## ordered Hf₀.₅Zr₀.₅S₂ in P3̄m1, superlattice with 2/2 periodicity
GW (G₀W₀@HSE06) results
computed band gap: 1.97 eV